First-principles data

TiN(111), with a full layer of NH in the places of the next N, Al atom (in AlCl2; bonded to 2 Cl, and to 2 N of the surface) of the adsorbed product of the step N-H* + AlCl3 → N-AlCl2* + HCl, coverage 1.08 per nm²; RPBE ΔSCF on r²SCAN+rVV10 geometries (remark: its lab check passed, but had no case like this; an idealized termination; its calibration, in a metal, may not carry over; the product may have lower forms); Al 2p3/2 binding energy (referenced to the Fermi level, calibrated to one measured line): 74.15 eV
alpha-quartz GeO2 (P3121), N on O's site next to P on Ge's site, charge 0, C1 symmetry, local vibrational mode: the 2nd highest of 7; r2SCAN (remark: may lie within the host's longitudinal optical band); highest single-atom kinetic energy fraction of the mode among 3 O neighbors at 1.58 Å from the defect P atom: 0.38; mode kinetic energy fraction on O at 1.58 Å from the defect P atom (2nd highest value among 3 such neighbors): 0.31; fraction of the mode's kinetic energy localized on the defect's P atom: 0.10; fractional contribution to the mode's kinetic energy from the 3rd largest contributor of 3 oxygen atoms 1.58 Å from the defect's phosphorus: 0.06; fraction of the mode's kinetic energy localized on the defect's N atom: 0.03
amorphous InZnO_x (In/Zn = 1/2), O atom (bonded to 4 Zn at 1.96 to 2.09 Å), undefected host, quenched structure no. 5; r2SCAN (remark: such values missed their lab check; a learned potential made the glass); nuclear quadrupole coupling constant C_Q of ¹⁷O: 2.16 MHz; EFG asymmetry parameter η: 0.66
m-HfO₂(1̄11) surface with mixed hydroxylation, 2.3 bridging and 2.3 terminal OH per nm², reaction O-H* + MoCl5 → O-MoCl4* + HCl (first ligand exchange), A = 1.31 nm² per surface cell; rev-vdW-DF2//r²SCAN+rVV10 (remark: r2SCAN+rVV10 missed its lab check on barriers; a higher saddle may lie on the way; a lower path may exist); transition state energy with respect to the isolated reactants: -1.32 eV; E_a,rev (from adsorbed products): 1.11 eV
Si₀.₅Ge₀.₅ (100) (2×1) dimer-reconstructed surface, one H per dimer atom, partly Cl-substituted (3.3 Cl/nm² in place of H), recoil ejection of Cl from the surface, outermost Cl coordinated to 1 Si of the surface, kicked straight out along the normal, lateral cell area 1.22 nm², 0 K; r²SCAN molecular dynamics (remark: not checked against measurements); critical recoil energy: 4.98 eV; ratio of threshold recoil energy to frozen-atom removal energy: 1.20
interstitial H near the interface of HfO2 on GaN(0001), 0.1 Å into the GaN from interface 2, the N face, (000-1), of GaN against HfO2, bonded to 1 N at charge +1, bonded to 3 Hf at charge -1, Fermi level at the VBM of GaN, against H2 molecules; HSE06 (remark: one site in one model; includes a wider rearrangement of the stack; not converged with the cell's size; not checked against measurements); E_form(q = -1): 2.18 eV
bare In0.5Ga0.5As(110), O atom (bonded to Mo, and to Ga of the surface) of intact adsorbed MoO2Cl2, coverage 0.69 per nm²; r²SCAN on r²SCAN+rVV10 geometries (remark: the alloy is an ordered stand-in; less sure, as electrons probably drifted into a level that the hole pulls down); final-state Bader charge of O, including the core-hole charge: -0.67 e; ΔN_Bader of the adsorbate (core-hole state minus ground state, overestimates charge transfer): 0.55
a (001) superlattice of anatase TiO2 and SiO2, 5 and 1 cation planes in turn, stress-free, space group I-4m2; r²SCAN+rVV10 (remark: not checked against measurements; functionals give different space groups); mean bond distance around Ti: 1.935 Å; smallest nearest-neighbor distance around Ti: 1.906 Å; CN_eff(Ti): 5.9; maximum displacement d_max of Ti from its ideal site: 0.15 Å; mean bond distance around Si: 1.804 Å; smallest nearest-neighbor distance around Si: 1.720 Å